β-Si3N4(10-10) slab terminated by 4.5 NH2 and 4.5 NH per square nanometer of surface, O atom (bonded to N and Si of the surface) of adsorbed atomic O, coverage = 0.76/nm2 by HSE06 ΔSCF on r²SCAN+rVV10 geometries (remark: not checked against measurements; at best metastable, as a reacted form is lower; a bond of the surface opens; less sure, as electrons probably drifted into a level that the hole pulls down) => O 1s core-level shift with respect to O bound to 2 H atoms in gaseous H2O -3.43 eV